Computed values

HfZrRh₂Sb₂ (Pm, #6)
functional: r2SCAN
mean atoms-in-molecules (AIM) charge on Hf: 1.72 e
mean atoms-in-molecules (AIM) charge on Zr: 1.66 e
mean atoms-in-molecules (AIM) charge on Rh: -1.36 e
mean atoms-in-molecules (AIM) charge on Sb: -0.33 e